Simulation summary

According to r2SCAN meta-GGA, Y3Pd2Cu (#11) has a nearest neighbours (Pd–Cu) of 2.76 Å and a nearest neighbours (Y–Pd) of 2.89 Å.
According to r2SCAN+rVV10, BaHgSn2Cl8 (#2) has an energy above hull of 81 meV/atom, a cohesive energy of 3.22 eV/atom, a density of 4.08 g/cm³ and a formation energy with spin-orbit coupling of -1.510 eV/atom.
At the r2SCAN meta-GGA level, the 193Ir Mössbauer spectrum of FeRu2Ir (#62) shows an isomer shift against Ir metal (Ir) of 1.00 mm/s.
At the r2SCAN+rVV10 shifted to the HSE06 gap level, Cs3GeSe3 (#15) shows a refractive index at 589 nm (along b) of 2.26, a refractive index at 589 nm (at 18° from c) of 2.28 and a refractive index at 589 nm (at 11° from a) of 2.36.
At the r2SCAN+U level, KFe(HPO3)2 (P63mc) shows a field gradient Vzz (K) of -0.096 ×10²¹ V/m², a field gradient's asymmetry (K) of 0.02, a quadrupole coupling size (K) of 0.139 MHz, a highest NQR line (K) of 0.070 MHz, a field gradient Vzz (Fe) of 1.54 ×10²¹ V/m² and a field gradient's asymmetry (Fe) of 0.01.
At the r2SCAN meta-GGA level, CuAg6Au5 (Immm) shows a nearest neighbours (Cu–Au) of 2.80 Å, a nearest neighbours (Ag–Au) of 2.81 Å, a nearest neighbours (Ag–Ag) of 2.85 Å and a nearest neighbours (Au–Au) of 2.88 Å.
At the r2SCAN+U+rVV10 shifted to the HSE06 gap level, Tl2CoCl2F2 (#12) shows an onset of direct absorption at 1 per μm of 4.64 eV, a computed onset above band gap of 0.41 eV, an onset of direct absorption at 10 per μm of 5.22 eV, a direct absorption at 589 nm of 0.00 per μm and an efficiency of an ideal solar cell 0.5 μm thick by direct absorption of 0.0 %.
At the r2SCAN+rVV10 level, CaYAgTeSe2 (Cmcm) shows an electron density of states mass of 1.3 m_e, an effective density of conduction states at 300 K of 3.8e+19 per cm³, a distance to the next conduction band of 0.08 eV, a hole mass of 0.55 m_e, a hole density of states mass of 1.2 m_e and an effective density of valence states at 300 K of 3.1e+19 per cm³.
According to r2SCAN meta-GGA, Sr3GaN3 (Pnma) has an electrons per atom (filled shells, Ga 4s) of 0.9, a band centre from the valence band top (filled shells, Ga 4s) of -6.53 eV, an electrons per atom (filled shells, Ga 4p) of 1.3, a band centre from the valence band top (filled shells, Ga 4p) of -3.60 eV, an electrons per atom (filled shells, N 2p) of 4.6 and a band centre from the valence band top (filled shells, N 2p) of -1.25 eV.
At the r2SCAN meta-GGA level, La2Ni2InAl (#8) shows a quadrupole coupling size (Al) of 8.98 MHz and a highest NQR line (Al) of 2.48 MHz.
According to HSE06 hybrid DFT, Li2TeCl6 (#162) has a computed band gap of 3.4 eV.
According to r2SCAN+SOC, LaFe2Ga2B (#123) has an orbital moments (spins along c, Fe) of 0.037 μB and an orbital moments (spins along [110], Fe) of 0.051 μB.
At the r2SCAN+U level, CsFe(SeO4)2 (#164) shows a magnetic moment of 0.0 μB/atom.
At the r2SCAN+rVV10 level, Cs2NiP2S6 (#14) shows an electrons per atom (filled shells, Cs 5p) of 6.0, a band centre from the valence band top (filled shells, Cs 5p) of -7.82 eV, an electrons per atom (filled shells, Ni 3d) of 8.5, a band centre from the valence band top (filled shells, Ni 3d) of -2.23 eV, an electrons per atom (filled shells, P 3p) of 2.9 and an electrons per atom (filled shells, S 3p) of 4.7.
According to r2SCAN meta-GGA, FrSc(SeO4)2 (#147) has a distance to the next valence band of 0.00 eV.
At the r2SCAN meta-GGA level, Na2HgPdF8 (P2/m) shows a volume of 14 Å³/atom.
At the r2SCAN meta-GGA level, Fe3Ni6Rh (P21/m) shows a field gradient Vzz (Rh) of -1.71 ×10²¹ V/m² and a field gradient's asymmetry (Rh) of 0.39.
According to r2SCAN+rVV10 shifted to the HSE06 gap, Na3TmBi2Se6 (C2/m) has a refractive index at 589 nm (perpendicular to the ab plane) of 2.97, a refractive index at 589 nm (along a) of 3.36 and a refractive index at 589 nm (along b) of 3.36.
At the r2SCAN meta-GGA level, Ce2YNi2Si2 (#166) shows an electrons per atom (filled shells, Ni 3d) of 8.8, a band centre from the Fermi level (filled shells, Ni 3d) of -2.05 eV, an electrons per atom (filled shells, Si 3p) of 3.0 and a band centre from the Fermi level (filled shells, Si 3p) of -2.86 eV.
At the r2SCAN meta-GGA level, Y2NiAg3 (#25) shows a resistivity times mean free path along worst axis of 19.1 ×10⁻¹⁶ Ω m².
According to r2SCAN meta-GGA, CoSbSe (P213) has a mean Bader charge (Co) of 0.14 e, a mean Bader charge (Sb) of 0.46 e and a mean Bader charge (Se) of -0.60 e.
According to r2SCAN+U+rVV10, Fr2VCl6 (#139) has an electron density of states mass of 1.8 m_e, an effective density of conduction states at 300 K of 6.3e+19 per cm³, a distance to the next conduction band of its spin of 0.14 eV, a distance to the conduction bottom of the other spin of 0.82 eV, a hole mass of 7.0 m_e and a hole density of states mass of 5.6 m_e.
According to r2SCAN meta-GGA, FePdAs6 (#12) has a states at the Fermi level of 0.014 per eV per atom.
According to HSE06 hybrid DFT, Rb2PbO3 (#62) has a computed least direct gap of 2.74 eV, a computed band gap with spin-orbit coupling of 2.74 eV and a computed least direct gap with spin-orbit coupling of 2.74 eV.
According to r2SCAN+rVV10 shifted to the HSE06 gap, CsMg4Sb3 (#123) has a refractive index at 589 nm (across c) of 3.31 and a refractive index at 589 nm (along c) of 3.34.
According to r2SCAN+rVV10, InTe3 (Cmcm) has a mean Bader basin volume (In) of 21.5 Å³ and a mean Bader basin volume (Te) of 33.8 Å³.
At the r2SCAN+rVV10 level, C6H18Cl2MnN18O4 (#143) shows a gap slope with pressure of -102 meV/GPa, a computed gap slope with log volume of 2.28 eV, a computed least direct gap slope with log volume of 2.25 eV, a log moment slope with log volume of 0.00 and a hydrostatic bulk modulus of 22.3 GPa.
According to r2SCAN meta-GGA, Ba2PdH4 (Pnma) has an electrons per atom (filled shells, Ba 5p) of 6.0, a band centre from the valence band top (filled shells, Ba 5p) of -13.28 eV, an electrons per atom (filled shells, Pd 4d) of 9.5, a band centre from the valence band top (filled shells, Pd 4d) of -2.24 eV, an electrons per atom (filled shells, H 1s) of 1.5 and a band centre from the valence band top (filled shells, H 1s) of -3.40 eV.
At the r2SCAN meta-GGA level, LaMgRh4 (#216) shows a wavelength (dip in reflectance) of 510 nm and a reflectance (dip in reflectance) of 54 %.
According to r2SCAN+rVV10, Sb3TeSe3 (I-43m) has a computed band gap with spin-orbit coupling of 0.00 eV.
At the r2SCAN+rVV10 level, Ca3TeS2 (P-3m1) shows a shear modulus of 37.4 GPa, a Young's modulus of 91.2 GPa, a Poisson ratio of 0.22, a density of 3.37 g/cm³, a hydrostatic bulk modulus of 54.4 GPa and a universal anisotropy index of 0.32.
At the HSE06 hybrid DFT level, Ba2ZnV2O8 (#14) shows a computed band gap of 5.2 eV.